We ran RPBE//rev-vdW-DF2 on H2* → 2 H* on SiCl-precovered Mo(321) (5.4 SiCl/nm²) (1.11 nm² cell) (remark: an adsorbed state may be short-lived; it may split as it lands; the layer is metastable) and found that its activation energy from the adsorbed reactant is 0.19 eV. When decomposition of adsorbed CCHCHC to adsorbed CHCHC and adsorbed atomic carbon on the Ru(0001) surface is calculated with r²SCAN+rVV10//rev-vdW-DF2 (remark: the same calculation in rev-vdW-DF2 missed its lab check), the activation energy from the adsorbed reactant is 1.30 eV. When CH2CHCHCCHCH(ads) → CHCHCCHCH(ads) + CH2(ads) on Cu(111) is calculated with optB88-vdW//rev-vdW-DF2 (remark: the same calculation in rev-vdW-DF2 missed its lab check; the saddle has no imaginary mode on a rigid slab), the activation energy from the adsorbed reactant is 1.61 eV. We ran rev-vdW-DF2 on the TaN(10-11) surface reaction (CH3)3CNH* → (CH3)3CN* + H* (ε phase, N-terminated slab) (remark: this method missed its lab check) and found that its activation energy from the adsorbed reactant is 0.75 eV. We ran rev-vdW-DF2 on chain-C6(ad) → CCCCC(ad) + C(ad) on iridium (211) (chain-C6: a chain of bare carbon atoms) (remark: this method missed its lab check; a much lower path may exist) and found that its activation energy from the adsorbed reactant is 1.26 eV. We ran optB88-vdW//rev-vdW-DF2 on the decomposition of surface-bound CH2OH to surface-bound CH2 and OH on aluminum-terminated Al3Ti(110) (remark: the same calculation in rev-vdW-DF2 missed its lab check) and found that its activation energy from the adsorbed reactant is 0.59 eV. We ran optB88-vdW//rev-vdW-DF2 on the reaction Ir(C2H4)2(Cp)* → Ir(C2H4)(Cp)* + C2H4* on Al/Ir-terminated IrAl(110) (remark: the same calculation in rev-vdW-DF2 missed its lab check; only an estimate, as no saddle converged) and found that its activation energy from the adsorbed reactant is 2.03 eV and its energy of the activated complex relative to the reactant in the gas phase is 1.31 eV. We ran RPBE//rev-vdW-DF2 on the elementary step C2H5* + * → CH3CH* + H* on C54-TiSi2(111) with Si termination and found that its activation energy from the adsorbed reactant is 0.97 eV. We ran optB88-vdW//rev-vdW-DF2 on AlCp(CH3CH(CH2)CH3)2(ad) → Al(CH3CH(CH2)CH3)2(ad) + Cp(ad) on CoAl(110) (Al/Co-terminated) (remark: the same calculation in rev-vdW-DF2 missed its lab check; the barrier may be too low, as DFT didn't follow the whole path) and found that its activation energy from the adsorbed reactant is 0.53 eV and its energy of the activated complex relative to the reactant in the gas phase is -2.28 eV. We ran r²SCAN+rVV10//rev-vdW-DF2 on decomposition of adsorbed CH2C to adsorbed CH2 and adsorbed atomic carbon on the Rh(111) surface (remark: the same calculation in rev-vdW-DF2 missed its lab check; the slab's lower magnetic state isn't used) and found that its activation energy from the adsorbed reactant is 1.56 eV. We ran rev-vdW-DF2 on the reaction Zn(iPr-amd)(C2H5)* → Zn(C2H5)* + iPr-amd* on Co(0001) (iPr-amd: N,N'-diisopropylacetamidinate) (remark: this method missed its lab check) and found that its activation energy from the adsorbed reactant is 0.09 eV and its energy of the activated complex relative to the reactant in the gas phase is -2.13 eV. We ran RPBE//rev-vdW-DF2 on SiCH3* → CH3* + Si* on the Al-terminated θ-CuAl2(001) surface and found that its activation energy from the adsorbed reactant is 0.98 eV. When the reaction cyclo[C(CH2CH3)(SiCl)CHCHCHCH]* → (EtCp)* + SiCl* on Ni/Si-terminated NiSi(010) (axes b < a < c) is calculated with RPBE//rev-vdW-DF2, the activation energy from the adsorbed reactant is 0.75 eV. We ran optB88-vdW//rev-vdW-DF2 on the reaction SiH2Br2* → SiHBr2* + H* on Si-terminated tetragonal MoSi2(112) (remark: the same calculation in rev-vdW-DF2 missed its lab check) and found that its activation energy from the adsorbed reactant is 0.45 eV and its energy of the activated complex relative to the reactant in the gas phase is -0.10 eV. We ran r²SCAN+rVV10//rev-vdW-DF2 on the surface reaction B2(ads) → 2 B(ads) on Si-terminated IrSi(011) (lattice constants b < a < c) (remark: the same calculation in rev-vdW-DF2 missed its lab check) and found that its activation energy from the adsorbed reactant is 1.59 eV. When the reaction Rh(CH3CH(CH2)CH3)F* → Rh(CH3CH(CH2)CH3)* + F* on Al/Rh-terminated RhAl(110) is calculated with RPBE//rev-vdW-DF2, the activation energy from the adsorbed reactant is 0.05 eV.